First-principles data

Formula & Symmetry & Method & Result \\
\hline
Gd2CSe & R-3m & PBE & density 8.02 g/cm³; energy above competing phases -44 meV/atom; cohesive energy 5.58 eV/atom; states at Fermi level 0.05 per eV per atom \\
Cd$_2$SiO$_4$ (cadmium orthosilicate) & I$\bar{4}$2d & PBE & density 5.27 g/cm³; energy above competing phases 15 meV/atom; cohesive energy 4.46 eV/atom \\
MgSc$_3$N$_3$ & Pm$\bar{3}$m & PBE & density 3.70 g/cm³; energy above competing phases 415 meV/atom; cohesive energy 5.46 eV/atom; states at Fermi level 0.09 per eV per atom \\
RbMgF$_3$ (rubidium magnesium fluoride) & P6$_3$/mmc & r²SCAN & density 3.88 g/cm³; energy above competing phases 21 meV/atom; cohesive energy 4.54 eV/atom \\
YCu$_3$Cr$_4$O$_{12}$ & Im$\bar{3}$ & r²SCAN & density 5.94 g/cm³; energy above competing phases -12 meV/atom; cohesive energy 5.22 eV/atom \\
Os$_2$TaGa & Fm$\bar{3}$m & r²SCAN & density 17.59 g/cm³; cohesive energy 7.15 eV/atom; states at Fermi level 0.04 per eV per atom \\
Cs2InCrCl6 & Cmmm & r²SCAN+U & density 3.56 g/cm³; energy above competing phases 21 meV/atom \\
CsGdS$_2$ & R$\bar{3}$m & PBE & density 4.88 g/cm³; energy above competing phases -153 meV/atom; cohesive energy 4.48 eV/atom \\